{"compound": "Ba₃SrB₈S₁₆", "space_group": "P422", "system": "temperature: 300", "method": "Boltzmann equation in PET-MAD, on a structure that the potential relaxed and DFT didn't", "τ_4ph⁻¹/τ_tot⁻¹ for heat-carrying phonons at T = 300 K (machine-learned potential, Boltzmann equation) [%]": 6, "phonon mean-free-path at a normalised accumulated thermal conductivity of 0.5 at 300 K (Peierls–Boltzmann equation, ML interatomic potential) [nm]": 12.7}